First-principles data

At the DFT (PBEsol) level, HfTi2Nb3N6 (space group C2/m, monoclinic) (+2% uniaxial deformation along [001]) shows a cell parameter a of 13.39 Å, a b of 3.034 Å, a c of 6.302 Å, a density ρ of 8.500 g/cm³, an average nearest-neighbour interatomic distance of 2.131 Å and a distance from niobium to the closest atom in its first coordination shell of 2.143 Å.
According to DFT (PBE), Hg2Zn2SeTe3 (space group Pm, monoclinic) ((001) in-plane biaxial strain of +1%) has a cell parameter a of 7.798 Å, a b of 4.493 Å, a c of 14.72 Å, a density ρ of 6.498 g/cm³, an average nearest-neighbour interatomic distance of 2.671 Å and a distance from zinc to the closest atom in its first coordination shell of 2.483 Å.